First-principles data

When Os-doped 2H-MoSe2 (P63/mmc) with 4.17% of Mo sites substituted (6.7×10²⁰ cm⁻³) (bulk layered, fixed cell of the undoped crystal (r2SCAN+rVV10), periodic neutral dopants, C2v site, SOC excluded) is calculated with TASK on r2SCAN+rVV10 geometries (remark: not checked against measurements; another form is close in energy, and other methods may prefer it), the shift upon doping of the 4th-lowest conduction-band-edge sublevel is 0.062 eV, the spectral weight of the fourth-lowest level into which the conduction band edge splits is 9 %, the shift on doping of the fifth-lowest level into which the conduction band edge splits is 0.225 eV and the spectral weight of the fifth-lowest level into which the conduction band edge splits is 7 %.
We ran TASK on r2SCAN+rVV10 geometries on Ru-doped 2H-MoTe2 (P63/mmc) with 4.17% of Mo sites substituted (5.4×10²⁰ cm⁻³) (bulk layered, fixed cell of the undoped crystal (r2SCAN+rVV10), periodic neutral dopants, C2v site, SOC excluded) (remark: not checked against measurements; another form is close in energy, and other methods may prefer it) and found that its shift upon doping of the 4th-lowest conduction-band-edge sublevel is 0.129 eV and its spectral weight of the fourth-lowest level into which the conduction band edge splits is 22 %.
We ran TASK on r2SCAN+rVV10 geometries on Tc-doped 2H-WSe2 (P63/mmc) with 4.17% of W sites substituted (6.7×10²⁰ cm⁻³) (bulk layered, fixed cell of the undoped crystal (r2SCAN+rVV10), periodic neutral dopants, C2v site, SOC excluded) (remark: not checked against measurements; another form is close in energy, and other methods may prefer it; the conduction band edge is ill-defined) and found that its shift on doping of the fourth-lowest level into which the conduction band edge splits (minority spin) is 0.115 eV and its spectral weight of the fourth-lowest level into which the conduction band edge splits (minority spin) is 18 %.